Calculated properties

According to harmonic transition-state theory on optB88-vdW//rev-vdW-DF2, the Ru(10-15) surface reaction Ru(acac)3* + O* → Ru(CH₃C(O)CHC(CH₂)O)(acac)2* + OH* (acac: acetylacetonate) (remark: the same calculation in rev-vdW-DF2 missed its lab check on barriers) has a log10 of the forward reaction rate per site in s⁻¹ at unit coverages and 200 °C of -1.5, a log10 of the forward reaction rate per site in s⁻¹ at unit coverages and 300 °C of 0.7, a log10 of the forward reaction rate per site in s⁻¹ at unit coverages and 400 °C of 2.2 and a base-10 logarithm of the per-site reverse rate constant in s⁻¹ at 300 °C and unit coverages of -2.4.
At the harmonic transition-state theory on r2SCAN+rVV10//rev-vdW-DF2 level, MoO₂Cl₂* → MoOCl₂* + O* on Mo(110) precovered with 14.3 Zn/nm² (cell cross-section 1.12 nm^2) (remark: the same calculation in rev-vdW-DF2 missed its lab check on clean surfaces' barriers; may be too fast, as any rise to the separated fragments isn't counted) shows a decadic logarithm of the forward rate coefficient in s⁻¹ at 200 °C of -2.2, a decadic logarithm of the forward rate coefficient in s⁻¹ at 300 °C of 0.4, a decadic logarithm of the forward rate coefficient in s⁻¹ at 400 °C of 2.2 and a log10 of the reactive uptake coefficient per gas-surface collision at T = 300 °C of -1.2.
At the harmonic transition-state theory on r2SCAN+rVV10//rev-vdW-DF2 level, the surface step TaBr₂* + H* ⟶ TaBr* + HBr* on Al₃Ta(110) terminated by Al (remark: the same calculation in rev-vdW-DF2 missed its lab check on barriers) shows a log10 of the forward reaction rate per site in s⁻¹ at unit coverages and 200 °C of -6.1, a log10 of the forward reaction rate per site in s⁻¹ at unit coverages and 300 °C of -2.7, a log10 of the forward reaction rate per site in s⁻¹ at unit coverages and 400 °C of -0.2 and a base-10 logarithm of the per-site reverse rate constant in s⁻¹ at 300 °C and unit coverages of 12.4.
At the harmonic transition-state theory on RPBE//rev-vdW-DF2 level, the reaction MoBr* → Mo* + Br* on Si-terminated tetragonal MoSi2(112) precovered with 7.3 Si per nm² (cell cross-section 1.24 nm^2) (remark: the search may have missed a lower arrangement of the layer; only an estimate, as no saddle converged) shows a decadic logarithm of the forward rate coefficient in s⁻¹ at 200 °C of 7.6, a decadic logarithm of the forward rate coefficient in s⁻¹ at 300 °C of 8.4 and a decadic logarithm of the forward rate coefficient in s⁻¹ at 400 °C of 9.0.
According to harmonic transition-state theory on rev-vdW-DF2, breakdown of AlH(CH₃)₂ already adsorbed on Al/Sc-terminated Al₃Sc(111) into AlH(CH₃)* and CH₃* (remark: this method missed its lab check on barriers) has a decadic logarithm of the forward rate coefficient in s⁻¹ at 200 °C of 7.7, a decadic logarithm of the forward rate coefficient in s⁻¹ at 300 °C of 8.6, a decadic logarithm of the forward rate coefficient in s⁻¹ at 400 °C of 9.2, a base-10 logarithm of the per-site reverse rate constant in s⁻¹ at 300 °C and unit coverages of 7.2 and a log10 of the reactive uptake coefficient per gas-surface collision at T = 300 °C of 0.0.
At the harmonic transition-state theory on r2SCAN+rVV10//rev-vdW-DF2 level, the reaction Ni(Cp)* + O* → Ni(cyclo[CCHCHCHCH])* + OH* on Ni(111) (remark: the same calculation in rev-vdW-DF2 missed its lab check on barriers) shows a log10 of the forward reaction rate per site in s⁻¹ at unit coverages and 200 °C of 0.4, a log10 of the forward reaction rate per site in s⁻¹ at unit coverages and 300 °C of 2.5, a log10 of the forward reaction rate per site in s⁻¹ at unit coverages and 400 °C of 4.0 and a base-10 logarithm of the per-site reverse rate constant in s⁻¹ at 300 °C and unit coverages of 2.9.
At the harmonic transition-state theory on rev-vdW-DF2 level, the reaction Rh(chd)* → Rh(cyclo[CH2CHCHCHCHCH])* + H* on Rh(211) (chd: 1,3-cyclohexadiene) (remark: this method missed its lab check on barriers) shows a decadic logarithm of the forward rate coefficient in s⁻¹ at 200 °C of 10.6, a decadic logarithm of the forward rate coefficient in s⁻¹ at 300 °C of 11.0, a decadic logarithm of the forward rate coefficient in s⁻¹ at 400 °C of 11.3 and a base-10 logarithm of the per-site reverse rate constant in s⁻¹ at 300 °C and unit coverages of 6.5.
According to harmonic transition-state theory on r2SCAN+rVV10//rev-vdW-DF2, the decomposition of surface-bound O₂ to 2 surface-bound oxygen atoms on the Ir(211) facet (remark: the same calculation in rev-vdW-DF2 missed its lab check on barriers; it probably has a faster way to split) has a decadic logarithm of the forward rate coefficient in s⁻¹ at 200 °C of 12.7, a decadic logarithm of the forward rate coefficient in s⁻¹ at 300 °C of 12.8, a decadic logarithm of the forward rate coefficient in s⁻¹ at 400 °C of 12.8, a base-10 logarithm of the per-site reverse rate constant in s⁻¹ at 300 °C and unit coverages of -12.5 and a log10 of the reactive uptake coefficient per gas-surface collision at T = 300 °C of 0.0.
According to harmonic transition-state theory on rev-vdW-DF2, the reaction CCCHCC* → CHCC* + C2* on Al/Rh-terminated RhAl(110) (remark: this method missed its lab check on barriers) has a decadic logarithm of the forward rate coefficient in s⁻¹ at 200 °C of -6.6, a decadic logarithm of the forward rate coefficient in s⁻¹ at 300 °C of -3.3, a decadic logarithm of the forward rate coefficient in s⁻¹ at 400 °C of -0.9 and a base-10 logarithm of the per-site reverse rate constant in s⁻¹ at 300 °C and unit coverages of 3.4.
According to harmonic transition-state theory on r2SCAN+rVV10//rev-vdW-DF2, the reaction W(Cp)* → W* + (Cp)* on W(110) (remark: the same calculation in rev-vdW-DF2 missed its lab check on barriers; no saddle, and the path may rise further) has a decadic logarithm of the forward rate coefficient in s⁻¹ at 200 °C of 11.2, a decadic logarithm of the forward rate coefficient in s⁻¹ at 300 °C of 11.2, a decadic logarithm of the forward rate coefficient in s⁻¹ at 400 °C of 11.2 and a base-10 logarithm of the per-site reverse rate constant in s⁻¹ at 300 °C and unit coverages of 10.7.
At the harmonic transition-state theory on rev-vdW-DF2 level, the reaction Ti(N(CH3)2)2(NH2)(Cp)* → Ti(N(CH3)2)(NH2)(Cp)* + N(CH3)2* on N/Ti-terminated TiN(100) (remark: this method missed its lab check on barriers; the barrier may be too low, as DFT didn't follow the whole path) shows a decadic logarithm of the forward rate coefficient in s⁻¹ at 200 °C of 8.2, a decadic logarithm of the forward rate coefficient in s⁻¹ at 300 °C of 9.0, a decadic logarithm of the forward rate coefficient in s⁻¹ at 400 °C of 9.6 and a base-10 logarithm of the per-site reverse rate constant in s⁻¹ at 300 °C and unit coverages of 2.1.
At the harmonic transition-state theory on RPBE//rev-vdW-DF2 level, F atom transfer from adsorbed SiF₂N(CH₃)₂ to the Si-terminated TaSi₂(10-12) surface, leaving SiFN(CH₃)₂* shows a decadic logarithm of the forward rate coefficient in s⁻¹ at 200 °C of 0.9, a decadic logarithm of the forward rate coefficient in s⁻¹ at 300 °C of 3.0, a decadic logarithm of the forward rate coefficient in s⁻¹ at 400 °C of 4.5 and a base-10 logarithm of the per-site reverse rate constant in s⁻¹ at 300 °C and unit coverages of 7.9.
According to harmonic transition-state theory on rev-vdW-DF2, the reaction Ni(CH3N(CH3)CH2C(CH3)O)(dmap)* → Ni(dmap)* + CH3N(CH3)CH2C(CH3)O* on Si-terminated NiSi2(111) (dmap: 1-dimethylamino-2-propoxide) (remark: this method missed its lab check on barriers) has a decadic logarithm of the forward rate coefficient in s⁻¹ at 200 °C of 9.0, a decadic logarithm of the forward rate coefficient in s⁻¹ at 300 °C of 9.7, a decadic logarithm of the forward rate coefficient in s⁻¹ at 400 °C of 10.2 and a base-10 logarithm of the per-site reverse rate constant in s⁻¹ at 300 °C and unit coverages of -1.3.
According to harmonic transition-state theory on rev-vdW-DF2, the reaction SiH2I2* → SiHI2* + H* on Si-terminated HfSi(210) (axes b < c < a) (remark: this method missed its lab check on barriers; it probably has a faster way to split) has a decadic logarithm of the forward rate coefficient in s⁻¹ at 200 °C of 11.5, a decadic logarithm of the forward rate coefficient in s⁻¹ at 300 °C of 11.8, a decadic logarithm of the forward rate coefficient in s⁻¹ at 400 °C of 12.0 and a log10 of the reactive uptake coefficient per gas-surface collision at T = 300 °C of 0.0.
At the harmonic transition-state theory on optB88-vdW//rev-vdW-DF2 level, SiBr₂I₂_ad → SiBrI₂_ad + Br_ad on TiSi₂(021) (C49 phase, Si termination, axes b > c > a) (remark: the same calculation in rev-vdW-DF2 missed its lab check on barriers; the path may rise further; only an estimate, as no saddle converged) shows a decadic logarithm of the forward rate coefficient in s⁻¹ at 200 °C of 13.0, a decadic logarithm of the forward rate coefficient in s⁻¹ at 300 °C of 13.1, a decadic logarithm of the forward rate coefficient in s⁻¹ at 400 °C of 13.1 and a log10 of the reactive uptake coefficient per gas-surface collision at T = 300 °C of 0.0.
At the harmonic transition-state theory on r2SCAN+rVV10//rev-vdW-DF2 level, the reaction Al(CH3CH(CH2)CH3)Br* → AlBr* + CH3CH(CH2)CH3* on Al-terminated γ-TiAl(110) (remark: the same calculation in rev-vdW-DF2 missed its lab check on barriers; the slab's lower magnetic state isn't used) shows a decadic logarithm of the forward rate coefficient in s⁻¹ at 200 °C of 7.9, a decadic logarithm of the forward rate coefficient in s⁻¹ at 300 °C of 8.7, a decadic logarithm of the forward rate coefficient in s⁻¹ at 400 °C of 9.2 and a base-10 logarithm of the per-site reverse rate constant in s⁻¹ at 300 °C and unit coverages of 12.0.
According to harmonic transition-state theory on rev-vdW-DF2, the forward step Co(CH₃N(CH₂)CH₂CH₂N(CH₃)CH₃)* → Co* + CH₃N(CH₂)CH₂CH₂N(CH₃)CH₃* on the mixed Co/Si-terminated CoSi(100) surface (remark: this method missed its lab check on barriers; DFT didn't follow the whole path) has a decadic logarithm of the forward rate coefficient in s⁻¹ at 200 °C of -9.0, a decadic logarithm of the forward rate coefficient in s⁻¹ at 300 °C of -5.2, a decadic logarithm of the forward rate coefficient in s⁻¹ at 400 °C of -2.5 and a base-10 logarithm of the per-site reverse rate constant in s⁻¹ at 300 °C and unit coverages of 2.2.
At the harmonic transition-state theory on r2SCAN+rVV10//rev-vdW-DF2 level, SiCl* dissociation to Cl* and Si* on Si-terminated PtSi(011) (indexed with b < a < c) (remark: the same calculation in rev-vdW-DF2 missed its lab check on barriers) shows a decadic logarithm of the forward rate coefficient in s⁻¹ at 200 °C of 8.0, a decadic logarithm of the forward rate coefficient in s⁻¹ at 300 °C of 8.8, a decadic logarithm of the forward rate coefficient in s⁻¹ at 400 °C of 9.3 and a base-10 logarithm of the per-site reverse rate constant in s⁻¹ at 300 °C and unit coverages of 4.4.
At the harmonic transition-state theory on r2SCAN+rVV10//rev-vdW-DF2 level, *CH₃NH₂ → *CH₃ + *NH₂ on the Si-terminated (112) facet of tetragonal-phase WSi₂ (remark: the same calculation in rev-vdW-DF2 missed its lab check on barriers) shows a decadic logarithm of the forward rate coefficient in s⁻¹ at 200 °C of -4.6, a decadic logarithm of the forward rate coefficient in s⁻¹ at 300 °C of -1.5, a decadic logarithm of the forward rate coefficient in s⁻¹ at 400 °C of 0.6, a base-10 logarithm of the per-site reverse rate constant in s⁻¹ at 300 °C and unit coverages of -15.7 and a log10 of the reactive uptake coefficient per gas-surface collision at T = 300 °C of -6.2.
According to harmonic transition-state theory on optB88-vdW//rev-vdW-DF2, the formation of NH₂NH* and H* from N₂H₄* on the Mo/N-terminated β-Mo₂N(001) slab (remark: the same calculation in rev-vdW-DF2 missed its lab check on barriers) has a decadic logarithm of the forward rate coefficient in s⁻¹ at 200 °C of 8.6, a decadic logarithm of the forward rate coefficient in s⁻¹ at 300 °C of 9.4, a decadic logarithm of the forward rate coefficient in s⁻¹ at 400 °C of 10.0, a base-10 logarithm of the per-site reverse rate constant in s⁻¹ at 300 °C and unit coverages of 2.4 and a log10 of the reactive uptake coefficient per gas-surface collision at T = 300 °C of 0.0.